Computed values

Within HISS, an O vacancy with added N near the interface of amorphous Al2O3 on amorphous InGaZn4O7 (0.7 Å into the amorphous Al2O3 from interface 1) (remark: one site in one model; includes a wider rearrangement of the stack; a lower structure may be missing; not checked against measurements) is found to have a defect passivation energy, N2 molecule reference, mid-gap Fermi level of amorphous InGaZn4O7 (negative = energy released) of 3.22 eV and a passivation reaction energy at the midgap Fermi level of amorphous InGaZn4O7, NH3 consumed and 3/2 H2 formed (negative if exothermic) of 4.44 eV.

Within HISS, a regular Si-Si bond with added N near the interface of nitrided SiO2 on Si(001) (1.2 Å into the Si from interface 1) (remark: one site in one model; not checked against measurements) is found to have a passivation reaction energy ΔEr (products minus reactants, N2 molecules as the atom reservoir, EF at mid-gap of Si) of -0.27 eV and a ΔE_rxn for passivation (NH3 in, 3/2 H2 out, EF at Si midgap, neg. = exothermic) of 0.96 eV.

Within HISS, missing O atom with N added, near the boundary of amorphous Al2O3 on amorphous InGaZnO4 (2.5 Å from interface 2 on the amorphous InGaZnO4 side) (remark: one site in one model; a nearby site is lower; a lower state of another sort isn't counted; a lower structure may be missing; includes a wider rearrangement of the stack; an unsure charge correction; not checked against measurements) is found to have a defect passivation energy, N2 molecule reference, mid-gap Fermi level of amorphous InGaZnO4 (negative = energy released) of 0.62 eV and a passivation reaction energy at the midgap Fermi level of amorphous InGaZnO4, NH3 consumed and 3/2 H2 formed (negative if exothermic) of 1.84 eV.

oxygen vacancy with incorporated nitrogen near the interface of amorphous SiO2 on amorphous InGaZnO4, model 2 (0.5 Å from interface 1 on the amorphous InGaZnO4 side) was studied in HISS (remark: one site in one model; includes a wider rearrangement of the stack; a lower structure may be missing; not checked against measurements), where its defect passivation energy, N2 molecule reference, mid-gap Fermi level of amorphous InGaZnO4 (negative = energy released) equals 3.13 eV and its passivation reaction energy at the midgap Fermi level of amorphous InGaZnO4, NH3 consumed and 3/2 H2 formed (negative if exothermic) equals 4.36 eV.

Within HSE06, a vacant O site with nitrogen introduced, located close to where amorphous Al2O3 meets the (001) face of bixbyite In2O3 (1.2 Å from interface 1 on the amorphous Al2O3 side) (remark: one site in one model; a lower structure may be missing; not checked against measurements) is found to have a reaction energy ΔE for passivation with a reservoir of N2 molecules and the Fermi level in the middle of the bixbyite In2O3 band gap (exothermic if ΔE < 0) of 3.41 eV and a passivation reaction energy (negative if exothermic) from NH3, releasing 3/2 H2 (Fermi level at mid-gap of bixbyite In2O3) of 4.52 eV.

missing O atom with N added, near the boundary of amorphous Al2O3 on amorphous InGa3Zn2O8 (0.7 Å from interface 1 on the amorphous Al2O3 side) was studied in r2SCAN (remark: one site in one model; a lower structure may be missing; includes a wider rearrangement of the stack; not checked against measurements), where its defect passivation energy, N2 molecule reference, mid-gap Fermi level of amorphous InGa3Zn2O8 (negative = energy released) equals 2.79 eV and its passivation reaction energy at the midgap Fermi level of amorphous InGa3Zn2O8, NH3 consumed and 3/2 H2 formed (negative if exothermic) equals 3.78 eV.

an O vacancy with added N near the interface of amorphous HfO2 on amorphous In2O3 (2.4 Å into the amorphous In2O3 from interface 1) was studied in HISS (remark: one site in one model; a lower structure may be missing; includes a wider rearrangement of the stack; not checked against measurements), where its defect passivation energy, N2 molecule reference, mid-gap Fermi level of amorphous In2O3 (negative = energy released) equals 1.36 eV and its passivation reaction energy at the midgap Fermi level of amorphous In2O3, NH3 consumed and 3/2 H2 formed (negative if exothermic) equals 2.58 eV.